Crystal & Space group & Theory & Remark & Energy of mixing from KRbSn2O3 and KRbSn2S3 in the R-3m structure [meV/atom] \\
\hline
KRbSn$_{2}$S$_{2}$O & C2/m & DFT-LDA & doubtful: it includes the strain energy of another functional's geometry & 1.478 \\